First-principles data

LAK on r2SCAN geometries predicts that an O atom (bonded to 1 In and 2 Ga at 1.85 to 2.19 Å) in low-density non-crystalline InGaZnO4 (mass density 5.53 g/cm³) (defect-free quenched configuration #5) (remark: such values missed their lab check; a learned potential made the glass) has a C_Q (e²qQ/h) of ¹⁷O of 4.80 MHz.